Crystal  Space group  Case  Theory  Remark  Result
MgRuPd2  P4/mmm  -  rSCAN  -  average DOS within approximately ±0.2 eV of the Fermi level 1.162 states/eV per atom; Fermi velocity averaged over the Fermi surface 3.016 10⁵ m/s
Ge3C  R3m  -  OFR2  -  average DOS within approximately ±0.2 eV of the Fermi level 0.128 states/eV per atom
TaO2  P-3m1  -  TASK  -  average DOS within approximately ±0.2 eV of the Fermi level 0.711 states/eV per atom; Fermi velocity averaged over the Fermi surface 3.050 10⁵ m/s
Pd4Zn3Al  I4/mmm  -  r2SCAN+SOC  -  average DOS within approximately ±0.2 eV of the Fermi level 0.348 states/eV per atom
VS2  P63mc  -  LDA  -  average DOS within approximately ±0.2 eV of the Fermi level 0.805 states/eV per atom; largest local spin magnetic moment μ_spin 0.030 Bohr magnetons
WCuAl4  P4/mmm  -  LDA  -  average DOS within approximately ±0.2 eV of the Fermi level 0.386 states/eV per atom
Gd3GaO  Pm-3m  -1.2% uniaxial strain along [001]  PBEsol  not the ground state  average DOS within approximately ±0.2 eV of the Fermi level 1.000 states/eV per atom; degree of spin polarisation around EF -50.65 %; largest local spin magnetic moment μ_spin 6.895 Bohr magnetons; energy difference ΔE with respect to the unstrained lattice 1.472 meV atom⁻¹; σ (uniaxial, tension positive) -1.979 GPa
CrAs2  C2/m  -  HSEsol  -  average DOS within approximately ±0.2 eV of the Fermi level 0.124 states/eV per atom
C15 ZrCo2  Fd-3m  -  TM  -  average DOS within approximately ±0.2 eV of the Fermi level 1.257 states/eV per atom
Mo2PtAg  Pmm2  -  BEEF-vdW  -  average DOS within approximately ±0.2 eV of the Fermi level 0.623 states/eV per atom; Fermi velocity averaged over the Fermi surface 3.839 10⁵ m/s
ZrAuAl  P63/mmc  -3% uniaxial strain along [11-20]  HSE06  -  average DOS within approximately ±0.2 eV of the Fermi level 0.317 states/eV per atom; energy difference ΔE with respect to the unstrained lattice 11.26 meV atom⁻¹; σ (uniaxial, tension positive) -6.745 GPa
HfZrNb2Ge2  I4mm  -  r2SCAN+SOC  -  average DOS within approximately ±0.2 eV of the Fermi level 0.456 states/eV per atom
NiPt5Fe2  I4/mmm  -3.6% biaxial strain in the (001) plane, other dimensions held  r2SCAN+rVV10  -  average DOS within approximately ±0.2 eV of the Fermi level 0.661 states/eV per atom; degree of spin polarisation around EF -42.19 %; largest local spin magnetic moment μ_spin 3.409 Bohr magnetons; energy difference ΔE with respect to the unstrained lattice 70.04 meV atom⁻¹; average in-plane stress (tensile positive) -24.46 GPa
PrInSe2  Amm2  -  WC  -  average DOS within approximately ±0.2 eV of the Fermi level 3.683 states/eV per atom; Fermi velocity averaged over the Fermi surface 0.313 10⁵ m/s; degree of spin polarisation around EF 97.93 %; largest local spin magnetic moment μ_spin 2.106 Bohr magnetons
Ca2PdAgP2  P-6m2  on the lattice of Ca2PdCuP2  r²SCAN  -  average DOS within approximately ±0.2 eV of the Fermi level 0.158 states/eV per atom; direction-averaged Drude plasma frequency 4.247 eV; intraband plasma frequency ωp (E ∥ ab) 5.200 eV; Drude plasma energy ħω_p along the c axis 0.172 eV; mean ρ0 × λ over crystal directions 24.80 10⁻¹⁶ Ω m²; ρ0λ within the basal plane 16.54 10⁻¹⁶ Ω m²
V4N  Cmmm  -  r2SCAN+rVV10  -  average DOS within approximately ±0.2 eV of the Fermi level 0.497 states/eV per atom